Within DD-RSH-CAM, ordered Hg0.25Zn0.75Se [P3m1, #156] is found to have a calculated band gap of 1.59 eV.
ruthenium tetraoxide [C2/c, #15] was studied in r2SCAN+D3(BJ)-ATM+SOC, where its calculated band gap equals 2.68 eV.
Within rVV10, Ga2AlTe3 [C2/m] (+2.4% uniaxial strain along [010], other dimensions held) is found to have a calculated band gap of 0.75 eV.
Within DSH, CaZnF4 [I41/a, #88] is found to have a calculated band gap of 11.48 eV.
thortveitite-type scandium digermanate was studied in r²SCAN, where its calculated band gap equals 5.07 eV.
Sn2Cl3Br [Cmcm] was studied in HSE, where its calculated band gap equals 3.55 eV.
Within N12-SX, Fr5CuO2Te [P4/mmm, #123] is found to have a calculated band gap of 1.51 eV.
Within HSE, Cd2HgS2Te [Imm2, #44] (under biaxial strain of +3% in the (010) plane) is found to have a calculated band gap of 0.89 eV.